Calculated properties

DFT-HSE06 gives monoclinic C8H12CuN2O8S2 [P21/c, no. 14] a maximum absolute site-projected moment within Cu spheres of 0.75 μB. DFT-HSE06 gives tetragonal CsF2 [I4/mmm, no. 139] a maximum absolute site-projected moment within F spheres of 0.48 μB. DFT-HSE06 predicts that triclinic CuMnO8P2 [P1, no. 1] has a maximum absolute site-projected moment within Mn spheres of 3.25 μB, a maximum absolute site-projected moment within Cu spheres of 1.19 μB and a maximum absolute site-projected moment within O spheres of 0.13 μB. DFT-HSE06 gives orthorhombic CoLa2O4 a maximum absolute site-projected moment within Co spheres of 2.51 μB. Measurements on CoLa2O4 (Cmce) find an ordered moment of 2.9 μB (for Co).